DFT results

Compound & Symmetry & Theory & Energy loss at the strongest EEL peak by time-dependent density functional theory [eV] \\
\hline
calcite-type AlBO$_{3}$ & R-3c & time-dependent LDA & 27.7 \\
Hf3N4 & C2/m & time-dependent LDA & 22.2 \\
ScMoB4 & Cmmm & time-dependent LDA & 22.3 \\
orthorhombic rhenium aluminum silicide (ReAlSi) & Pnma & time-dependent r2SCAN & 21.7 \\